compound, symmetry, system, theory, remark, net spin moment of the cell [μB], largest spin moment on one atom [μB]
KGeVCl6, P312, "neutral K interstitial, 27-atom cell", WC, -, 7, 2.086
rhombohedral KTlPb2Br6, R3, "Bi_{Pb} center (site 1 of 2), 1 in 6", r²SCAN, -, 1, 0.403
monoclinic AlB2N3, Pm, "neutral V_{Al} center (site 1 of 2), 48-atom cell", GGA-PBEsol, -, 2.998, 0.500
tetragonal GaAl4Sb5, I-4, "neutral Cu_{i} center, 30-atom cell", vdW-DF-cx, doubtful, 0.000, 0.000
perovskite lanthanum yttriate, -, "As_{O} center (4-fold site), 1 in 24", AM05, -, 1, 0.534
trigonal BaSr2S3, P-3m1, "neutral V_{Sr} center, 24-atom cell", r²SCAN, -, 2, 0.270
tetragonal CaZnSi2N4, I-4, "neutral V_{Ca} center, 40-atom cell", BLYP+D3, -, 2, 0.244
cubic perovskite potassium vanadium trifluoride, -, "Ba_{K} center, 1 in 8", r²SCAN, not the ground state, 24.93, 2.471
monoclinic LiCa2ReO6, C2/m, "neutral V_{Li} center, 40-atom cell", GGA-PBEsol, "doubtful: the moment doesn't fit the electron count, so bands are partly filled on this k-mesh", 0.880, 0.061
monoclinic Ga2Al5N7, C2/m, "C_{N} center (next to 4 Al and 2 Ga), 1 in 21", DFT-LDA, "doubtful: the moment doesn't fit the electron count, so bands are partly filled on this k-mesh", 0.893, 0.320
tetragonal germanium(IV) selenide (GeSe2), I-42d, "Bi_{Ge} center, 1 in 16", DFT-LDA, "doubtful: the moment doesn't fit the electron count, so bands are partly filled on this k-mesh", 0.755, 0.154
monoclinic CuAsF5, C2/c, -, r²SCAN+rVV10, -, 4, 0.788